Calculated properties

| Formula | Symmetry | Case | Functional | Remark | Result |
|---|---|---|---|---|---|
| tetragonal Ba5AgGa2 | I4/mcm, tetragonal | - | DFT-r2SCAN | - | density of states at the Fermi level 0.83 per eV per atom; bare Sommerfeld coefficient 15.68 mJ/(mol K²) |
| cubic diiron arsenide | F-43m, cubic | - | r2SCAN+SOC | - | magnetocrystalline anisotropy K -0.47 MJ/m³; magneto-crystalline anisotropy energy E_MCA -0.063 meV per magnetic atom |
| KLiBeF4 | P63 | holes | HSE06+SOC | The holes are so heavy that they may hop rather than move in bands, which the calculation assumes | maximum power factor divided by relaxation time at room temperature 13 ×10¹⁰ W/(m K² s); maximum power factor divided by relaxation time at 600 K 12 ×10¹⁰ W/(m K² s) |
| tetragonal BaBiF6 | P42/mcm, tetragonal | - | r2SCAN shifted to the HSE06 gap | - | static refractive index n(0) 1.78; electronic contribution to the dielectric constant 3.20; real part of the complex refractive index at 589 nm 1.34; static electronic birefringence 0.260; birefringence at a wavelength of 589 nm 0.410; photon energy hν at the 1 per micron onset of direct absorption 1.53 eV |
| monoclinic Co5Si | C2/m, monoclinic | - | r2SCAN+SOC | - | m_orb(Si) for M ∥ [1 0 −4] -0.002 Bohr magnetons |
| hexagonal Zr3Co2Zn3 | P-62m, hexagonal | - | r2SCAN+SOC | - | magnetocrystalline anisotropy K -0.18 MJ/m³; magneto-crystalline anisotropy energy E_MCA -0.077 meV per magnetic atom |
| zincblende GeSi | F-43m, cubic | Mg_Ge | DD-RSH-CAM | further charges may be stable | ε(-/0) − Ev 0.40 eV; Ec − ε(-/0) 0.61 eV; ε(2-/-) − Ev 0.77 eV; Ec − ε(2-/-) 0.23 eV |
| rhombohedral Pd2PtAu | R-3m, rhombohedral | - | DFT-r2SCAN | - | Vzz at the Au nucleus 1.33 ×10²¹ V/m²; Au quadrupolar asymmetry parameter ηQ 0.00; modulus of the gold nuclear quadrupole coupling e²Qq/h 17.6 MHz; highest Au NQR frequency 8.78 MHz |
| tetragonal BaSr2Zn | I4/mmm, tetragonal | - | DFT-r2SCAN | - | density of states at the Fermi level 0.68 per eV per atom; bare Sommerfeld coefficient 6.36 mJ/(mol K²) |
| LaAuZn | Pnma | 197Au Mössbauer spectrum | DFT-r2SCAN | - | Au quadrupole splitting 3.36 mm/s; Vzz at the Au nucleus 31.7 ×10²¹ V/m²; Au quadrupolar asymmetry parameter ηQ 0.02 |
| Sc2FeCuC | P4/mmm | - | r2SCAN+SOC | - | magnetocrystalline anisotropy K -0.11 MJ/m³; magneto-crystalline anisotropy energy E_MCA -0.053 meV per magnetic atom |
| HgCd2O3 | R-3m | - | DFT-r2SCAN | - | Vzz at the Hg nucleus -76.7 ×10²¹ V/m²; Hg quadrupolar asymmetry parameter ηQ 0.00; modulus of the mercury nuclear quadrupole coupling e²Qq/h 718 MHz; highest Hg NQR frequency 359 MHz |
| monoclinic Ni2Rh2Ir5 | C2/m, monoclinic | - | DFT-r2SCAN | - | Ni quadrupolar asymmetry parameter ηQ 0.35 |
| monoclinic CsFeH3CP2O10 | P21/c, monoclinic | - | r2SCAN+SOC | - | magnetocrystalline anisotropy K 0.045 MJ/m³; magneto-crystalline anisotropy energy E_MCA 0.065 meV per magnetic atom |
| monoclinic Sc8PtAu2 | C2/m, monoclinic | - | DFT-r2SCAN | - | Vzz at the Pt nucleus -8.26 ×10²¹ V/m²; Pt quadrupolar asymmetry parameter ηQ 0.97; Vzz at the Au nucleus -18.7 ×10²¹ V/m²; Au quadrupolar asymmetry parameter ηQ 0.36; modulus of the gold nuclear quadrupole coupling e²Qq/h 247 MHz; highest Au NQR frequency 126 MHz |
| orthorhombic Zn4MnSe4S | Imm2, orthorhombic | - | r2SCAN+SOC | - | magnetocrystalline anisotropy K 0.012 MJ/m³; magneto-crystalline anisotropy energy E_MCA 0.017 meV per magnetic atom |